According to DFT (PBE), hexagonal perovskite BaVS3 has a density of states N(E) averaged over approximately EF ± 0.2 eV of 0.672 states/eV per atom, a spin polarization near the Fermi level of 80.95 % and a highest spin magnetic moment among all atomic sites of 0.774 Bohr magnetons.

According to DFT (PBE), HfWO5 (I4mm) has a computed VBM–CBM gap of 1.55 eV.